| Crystal | Case | Functional | Remark | Result |
|---|---|---|---|---|
| breakup of surface-bound RhH(CO)$_4$ into adsorbed RhH(CO)$_3$ and CO fragments on the (111) face of rhodium already carrying 6.0 NH per square nanometer | slab cell with a surface area of 1.01 nm² | harmonic transition-state theory on optB88-vdW//rev-vdW-DF2 | the same calculation in rev-vdW-DF2 missed its lab check on clean surfaces' barriers; no saddle, as the path falls straight to the products; may be too fast, as any rise to the separated fragments isn't counted | base-10 logarithm of the reaction probability per incident gas molecule at 300 °C, if not blocked by the layer 0.0 |
| reaction Ru(dmbd)(CO)3* → Ru(CO)3* + dmbd* on Ru(10-15) precovered with 11.8 H per nm² | 1.69 nm² cell, dmbd: 2,3-dimethylbutadiene | harmonic transition-state theory on optB88-vdW//rev-vdW-DF2 | the same calculation in rev-vdW-DF2 missed its lab check on clean surfaces' barriers; DFT didn't follow the whole path; may be too fast, as any rise to the separated fragments isn't counted | base-10 logarithm of the reaction probability per incident gas molecule at 300 °C, if not blocked by the layer 0.0 |
| the reaction Al(CH3)2Cl* → Al(CH3)Cl* + CH3* on Al-terminated θ-CuAl2(001) precovered with 3.8 (Cp) per nm² | 1.83 nm² cell | harmonic transition-state theory on rev-vdW-DF2 | this method missed its lab check on clean surfaces' barriers; the barrier may be far too high, as the path may not begin at the reactant's lowest pose; the layer rearranges into a higher form than its reference, and a lower one may exist; the search may have missed a lower arrangement of the layer; may be too fast, as any rise to the separated fragments isn't counted | base-10 logarithm of the reaction probability per incident gas molecule at 300 °C, if not blocked by the layer -12.9 |
| reaction MoH2Cp2* → MoH2(cyclo[CCHCHCHCH])(Cp)* + H* on Si-terminated tetragonal MoSi2(112) precovered with 19.4 Mo per nm² | slab cell with a surface area of 1.65 nm² | harmonic transition-state theory on r2SCAN+rVV10//rev-vdW-DF2 | the same calculation in rev-vdW-DF2 missed its lab check on clean surfaces' barriers; may be too fast, as any rise to the separated fragments isn't counted | base-10 logarithm of the reactive sticking coefficient at 300 °C 0.0 |
| dissociation RuCl4* → RuCl3* + Cl* on the mixed Ru/Si-terminated RuSi(110) surface (CsCl structure) precovered with 7.2 CH3 per nm² | slab area 0.97 × 10⁻¹⁴ cm² per cell | harmonic transition-state theory on rev-vdW-DF2 | this method missed its lab check on clean surfaces' barriers; the saddle has no imaginary mode on a rigid slab; the surface itself rearranges; the layer rearranges into a higher form than its reference, and a lower one may exist; may be too fast, as any rise to the separated fragments isn't counted | base-10 logarithm of the reaction probability per incident gas molecule at 300 °C, if not blocked by the layer 0.0 |
| the reaction Ti(CH3)2Cp2* → Ti(CH2)(CH3)Cp2* + H* on Si-terminated C54-TiSi2(111) precovered with 2.8 (Cp) per nm² | 1.82 nm² cell | harmonic transition-state theory on RPBE//rev-vdW-DF2 | the layer rearranges into a higher form than its reference, and a lower one may exist; any barrier to entering the layer is left out; may be too fast, as any rise to the separated fragments isn't counted | base-10 logarithm of the reaction probability per incident gas molecule at 300 °C, if not blocked by the layer -27.4 |
| reaction Mo((CH$_3$)$_3$CN)2(N(CH$_3$)$_2$)2* → Mo((CH$_3$)$_3$CN)2(CH$_3$NCH$_2$)(N(CH$_3$)$_2$)* + H* on Mo(321) precovered with 5.4 Si per nm² | slab cell with a surface area of 1.67 nm² | harmonic transition-state theory on RPBE//rev-vdW-DF2 | may be too fast, as any rise to the separated fragments isn't counted | base-10 logarithm of the reactive sticking coefficient at 300 °C -26.5 |
| the reaction Al(CH3)3* → Al(CH3)2* + CH3* on Al/Ir-terminated IrAl(110) precovered with 9.8 F per nm² | 1.02 nm² cell | harmonic transition-state theory on rev-vdW-DF2 | this method missed its lab check on clean surfaces' barriers; the layer has a lower arrangement that the search missed; the surface itself rearranges; the layer rearranges into a higher form than its reference, and a lower one may exist; the search may have missed a lower arrangement of the layer; may include a further rebuilding of the surface; an earlier saddle may be higher | base-10 logarithm of the reaction probability per incident gas molecule at 300 °C, if not blocked by the layer 0.0 |
| the reaction Al(CH3)2Cl* → Al(CH3)2* + Cl* on Al-terminated RuAl(100) precovered with 2.5 (EtCp) per nm² | 1.61 nm² cell | harmonic transition-state theory on r2SCAN+rVV10//rev-vdW-DF2 | the same calculation in rev-vdW-DF2 missed its lab check on clean surfaces' barriers; the saddle has no imaginary mode on a rigid slab; the layer rearranges into a higher form than its reference, and a lower one may exist; the search may have missed a lower arrangement of the layer; any barrier to entering the layer is left out; may be too fast, as any rise to the separated fragments isn't counted | base-10 logarithm of the reaction probability per incident gas molecule at 300 °C, if not blocked by the layer -2.3 |
| elementary step SiH$_2$Cl$_2$* → SiH$_2$Cl* + Cl* on the Co/Si-terminated CoSi(100) surface precovered by 3.2 Me-amd nm⁻² | 1.56 nm² cell, Me-amd: N,N'-dimethylacetamidinate | harmonic transition-state theory on optB88-vdW//rev-vdW-DF2 | the same calculation in rev-vdW-DF2 missed its lab check on clean surfaces' barriers; the layer has a lower arrangement that the search missed; any barrier to entering the layer is left out | base-10 logarithm of the reaction probability per incident gas molecule at 300 °C, if not blocked by the layer -4.4 |
| TaCl$_5$* → TaCl$_4$* + Cl* on TaSi$_2$(10$\bar{1}$2), Si-terminated, 6.5 CH$_3$ nm⁻² precoverage | slab cell with a surface area of 1.53 nm² | harmonic transition-state theory on RPBE//rev-vdW-DF2 | the surface itself rearranges; the layer rearranges into a higher form than its reference, and a lower one may exist; getting through the layer probably has a higher barrier; no saddle, and the path may rise further; may be too fast, as any rise to the separated fragments isn't counted | base-10 logarithm of the reaction probability per incident gas molecule at 300 °C, if not blocked by the layer -33.9 |
| bond-breaking step CH$_3$CH$_2$OH* → CH$_3$CHOH* + hydrogen adatom on iridium (111) with a preadsorbed CH$_2$CHCH$_2$ density of 2.9 nm⁻² | slab cell with a surface area of 1.03 nm² | harmonic transition-state theory on rev-vdW-DF2 | this method missed its lab check on clean surfaces' barriers; any barrier to entering the layer is left out | base-10 logarithm of the reaction probability per incident gas molecule at 300 °C, if not blocked by the layer -5.5 |
| reaction SiH3N(CH3)2* → N(CH3)2* + SiH3* on Ni-terminated δ-Ni2Si(100) (axes b < a < c) precovered with 5.7 CO per nm² | slab cell with a surface area of 1.05 nm² | harmonic transition-state theory on RPBE//rev-vdW-DF2 | the layer rearranges into a higher form than its reference, and a lower one may exist; only an estimate, as no saddle converged; may be too fast, as any rise to the separated fragments isn't counted | base-10 logarithm of the reaction probability per incident gas molecule at 300 °C, if not blocked by the layer -16.7 |
| the reaction Nb(CH3)3Cl2* → Nb(CH3)2Cl2* + CH3* on Si-terminated NbSi2(10-12) precovered with 9.8 H per nm² | 1.53 nm² cell | harmonic transition-state theory on RPBE//rev-vdW-DF2 | the layer rearranges into a higher form than its reference, and a lower one may exist; may be too fast, as any rise to the separated fragments isn't counted | base-10 logarithm of the reaction probability per incident gas molecule at 300 °C, if not blocked by the layer -20.6 |
| elementary reaction WO$_2$Cl$_2$* → WO$_2$Cl* + Cl* on Si-terminated WSi$_2$(112) (tetragonal phase) at a preadsorbed Si coverage of 14.5 nm⁻² | slab cell with a surface area of 1.24 nm² | harmonic transition-state theory on optB88-vdW//rev-vdW-DF2 | the same calculation in rev-vdW-DF2 missed its lab check on clean surfaces' barriers; the search may have missed a lower arrangement of the layer; may be too fast, as any rise to the separated fragments isn't counted | base-10 logarithm of the reactive sticking coefficient at 300 °C 0.0 |
| the reaction Pt(CH3)2(CO)2* → Pt(CH3)(CO)2* + CH3* on Si-terminated PtSi(011) (axes b < a < c) precovered with 15.8 Si per nm² | 1.58 nm² cell | harmonic transition-state theory on optB88-vdW//rev-vdW-DF2 | the same calculation in rev-vdW-DF2 missed its lab check on clean surfaces' barriers; the barrier may be too high, as the path starts above the reactants' lowest state; the surface itself rearranges; the search may have missed a lower arrangement of the layer; may be too fast, as any rise to the separated fragments isn't counted | base-10 logarithm of the reactive sticking coefficient at 300 °C -0.5 |
| the reaction Si2Cl6* → SiCl2SiCl3* + Cl* on Ni/Si-terminated NiSi(111) precovered with 2.6 PF3 per nm² | 1.16 nm² cell | harmonic transition-state theory on RPBE//rev-vdW-DF2 | the saddle is mainly another motion than the bond's breaking; may be too fast, as any rise to the separated fragments isn't counted | base-10 logarithm of the reaction probability per incident gas molecule at 300 °C, if not blocked by the layer -21.2 |
| reaction Co(iPr-dad)2* → Co(CH3CH(CH3)NCHCNCH(CH3)CH3)(iPr-dad)* + H* on Si-terminated CoSi2(111) precovered with 6.1 H per nm² | 1.49 nm² cell, iPr-dad: 1,4-diisopropyl-1,4-diazabutadiene | harmonic transition-state theory on r2SCAN+rVV10//rev-vdW-DF2 | the same calculation in rev-vdW-DF2 missed its lab check on clean surfaces' barriers; any barrier to entering the layer is left out; may be too fast, as any rise to the separated fragments isn't counted | base-10 logarithm of the reaction probability per incident gas molecule at 300 °C, if not blocked by the layer -7.2 |